Q: What does RPBE give for ruthenium diffusion along the coincidence-site-lattice interface between iridium (111) and titanium-terminated TiN(111) (domain-matched at 16:13 surface unit cells, 13.9° twist, TiN carrying strains of 0.8% and 0.8%) (remark: the same calculation in r2SCAN missed its lab check; an idealized interface; metastable, as the host can rebuild around the defect)?
A: The E(Ru_Ir + V_Ir pair) − E(most stable Ru state there) is 1.13 eV.